[GGA-PBEsol] manganese aluminum carbide Mn3Al2C (space group P4132): calculated energy band gap = 0.00 eV
[HSE] rock-salt CsH: calculated energy band gap = 3.22 eV [measured: band gap 4.4 eV (at zero pressure)]
[r²SCAN+U] K2Mn7Fe4O22H2 (space group Cm): mass per unit volume = 4.57 g/cc, energy relative to competing phases = 34 meV/atom
[r²SCAN+rVV10] bismuth molybdenum oxide Bi2MoO5 (space group P21/c): formation enthalpy = -1.65 eV/atom